DFT results

Formula	Symmetry	Theory	Result
Ca3BN3	P4/mmm	r2SCAN	formation energy -1.27 eV per atom
Ta₃W₂	I4/mmm	r2SCAN	density 17.71 g/cm³; energy above competing phases 4 meV/atom; states at Fermi level 0.87 per eV per atom
Au₃CsS₂	P3̄m1	r2SCAN	calculated band gap 2.37 eV
BrSbTe	Pnma	HSE06	calculated least direct gap 1.59 eV
elpasolite Cs₂F₆LuNa	-	r2SCAN+rVV10	density 5.45 g/cm³; energy above competing phases -33 meV/atom; cohesive energy 4.87 eV/atom
Cl₂CsKO₈	I4̄m2	HSE06	net magnetic moment 0.00 μB per atom
Cr₂MnNiO₆	R3	r2SCAN+U	bulk modulus 223 GPa
BeMn₂N₃	I4̄m2	r2SCAN+rVV10	volume 9.5 Å³ per atom